Computed values

formula & space group & system & functional & remark & result \\
\hline
CCHCHC* dissociation into CHCHC* and C* on Mo(321) & - & - & harmonic transition-state theory on optB88-vdW//rev-vdW-DF2 & the same calculation in rev-vdW-DF2 missed its lab check on barriers & log₁₀ of the forward rate constant kf (s⁻¹) at 200 °C 4.4; log₁₀ of the forward rate constant kf (s⁻¹) at 300 °C 5.9; log₁₀ of the forward rate constant kf (s⁻¹) at 400 °C 7.0; log10(k_rev/s⁻¹) at 300 °C, per site at unit coverages 4.8 \\
addition reaction VOCl3 + NH3 → V(NH2)(OH)Cl3 in the gas phase & - & - & CCSD(T)//ωB97X-D3(BJ) & not checked against measurements; its basis overbinds saddles with such heavy atoms, so the barrier is probably too low & enthalpy barrier at 298 K with respect to the free reactants on the singlet potential energy surface 177.4 kJ mol⁻¹ \\
bare GaN(10-10) & - & ordered monolayer of the thiol C12H26S (R-SH → RS* + H*, R = dodecyl, H* on a surface anion), 4.06 molecules per nm², 2 per cell & rev-vdW-DF2 & this kind of calculation missed its lab check; such changes were mostly too negative & coating-induced vacuum level shift without band bending -0.87 eV \\
TaZn2 & P6_3/mmc & r2SCAN lattice parameters and atomic positions & LAK + Boltzmann transport with a constant mean free path & not checked against measurements & orbital magnetoresistance with the field perpendicular to the current (three-axis average, field × mean free path = 100 T nm) 1.3 %; orbital magnetoresistance with the field perpendicular to the current (three-axis average, field × mean free path = 1000 T nm) 51 %; orbital contribution to the longitudinal magnetoresistance at Bλ = 100 T nm, averaged over x, y and z 0.54 %; orbital contribution to the longitudinal magnetoresistance at Bλ = 1000 T nm, averaged over x, y and z 12 % \\
α-cristobalite SiO2(101) surface with a single-silanol density of 4.9 nm⁻² & - & reaction O-GaMe2* + H2O → O-GaMe(OH)* + CH4 (co-reactant's ligand exchange; following O-H* + GaMe3 → O-GaMe2* + CH4; the grafted Ga is bonded to one O and one OH of the surface), lateral cell area of 1.63 nm² & HSE06-D3(BJ)//r2SCAN+rVV10 & r2SCAN+rVV10 missed its lab check on barriers & Ea from the adsorbed state 1.29 eV; ETS relative to separated reactants 0.39 eV; reverse barrier from the adsorbed products 1.14 eV \\
gas-phase fragmentation of SiCl3(OCH2CF3)⁺ to Cl⁺ and neutral SiCl2(OCH2CF3) & - & - & ωB97M-V//ωB97X-D3(BJ) & not checked against measurements & energy change on dissociation at 0 K 6.88 eV \\
amorphous Al2O3 MIM capacitor with Pt(111) electrodes & - & Al atom (bonded to 3 O at 1.80 to 1.86 Å and 2 Pt at 2.45 to 2.83 Å; 2.2 Å into the amorphous Al2O3 from the electrode's outer plane) in a stack & PBEsol ΔSCF on r2SCAN geometries & atoms' shifts narrowly missed their lab check; one small model of the interface; the shift's zero is unsure by a few tenths of an eV; the frozen core made Al's shifts 12% off in test molecules & Al 2p binding energy shift relative to the average in amorphous Al2O3 at 3 to 5.5 Å from the metal -0.23 eV; initial-state term of ΔEB(Al 2p) relative to the mean EB at 3–5.5 Å from the metal in the a-Al2O3 0.43 eV; final-state part of the Al 2p CLS (vs. a-Al2O3 mean, 3–5.5 Å from the metal) -0.66 eV \\
the gas-phase ion-pair formation e⁻ + AcOH → CH3CO⁺ + OH⁻ + e⁻ & - & parent molecule: acetic acid & CCSD(T)//ωB97X-D3(BJ) & not checked against measurements & thermochemical threshold at 0 K 9.78 eV \\
amorphous Ta2O5 with 4.7 OH per 100 Å² of surface & - & reaction Ru(tmm)(CO)3 → Ru(tmm)(CO)2* + CO (Ru(tmm)(CO)3 = tricarbonyl(trimethylenemethane)ruthenium) at a full inhibitor layer of trimethoxy(propyl)silane (bound by Si(nPr)(OMe)3 + H* → SiC5H13O2* + CH4O; 1.6 per nm²), lateral cell area 1.27 nm², under 10 Pa of gas & transition-state theory on optB88-vdW//r2SCAN+rVV10 & not checked against measurements; an unconfirmed saddle; one patch of a glass that a learned potential made; the slab has a lower form; with estimated vibrations & log10 of the net turnover frequency in s⁻¹ at 150 °C, neglecting competing reactions -10.2; log10 of the net turnover frequency in s⁻¹ at 250 °C, neglecting competing reactions -8.4; log10 of the net turnover frequency in s⁻¹ at 350 °C, neglecting competing reactions -7.2 \\
the aqueous oxidation of the Si-H bond of Si(SiH3)(NH2)(OH)-H (a cluster model of silicon with nitrogen) by HO2⁻ & - & 3 further explicit waters, etchant at 1 mol/L, multistep oxidation & ωB97M-V/SMD//B3LYP-D4 & this method missed its lab check & E_elec(RC) rel. to isolated reactants -60.2 kJ mol⁻¹; electronic energy change from the separated reactants to the first transition state (forming the Si-O bond) -43.7 kJ mol⁻¹; adduct-intermediate electronic energy measured from the reactants at infinite separation -67.1 kJ mol⁻¹; relative electronic energy of the product complex (separated reactants set to zero) -511.9 kJ mol⁻¹ \\
Y dopant on the Zr site at the 180° (010) domain wall in orthorhombic Pca2_1 ZrO2 & - & tetragonal order parameter of opposite sign on the two sides, polar layers in registry, local Pbca stacking, charge q = -1, defect at (0, 0, 0) referred to the nonpolar parent cell, 54 Å² of wall per defect, wall moves by O shifting across the cation plane & HSE06 on r2SCAN+rVV10 geometries & not checked against measurements; uncorrected for its images' field, which can attract the wall & Eb (wall step through the defect, easier direction) 0.867 eV; Eb (wall step through the defect, harder direction) 0.884 eV; highest overall energy barrier for domain-wall motion past the defect in the easier direction 0.867 eV; highest overall energy barrier for domain-wall motion past the defect in the harder direction 0.884 eV \\
the gas-phase reaction SbFCl2 → SbCl2 + F & - & - & ωB97M-V//PBE0-D3(BJ) & - & ΔH_diss(298 K) of the bond 449.4 kJ mol⁻¹; ΔG_rxn at 298 K and 1 bar 410 kJ mol⁻¹; ΔG_rxn at 500 K and 1 bar 383 kJ mol⁻¹; ΔG_rxn at 700 K and 1 bar 356 kJ mol⁻¹ \\